Computed values

Crystal	Space group	Theory	High-frequency dielectric constant ε∞ (r2SCAN)
Rb2PbCr2O8	R-3m	DFT (r2SCAN)	3.67
tetragonal In2GaAlP4	I-42m	DFT (r2SCAN)	8.94
K2MgF4	I4/mmm	DFT (r2SCAN)	1.96
rhombohedral K3Au3Bi2	R-3m	DFT (r2SCAN)	11.96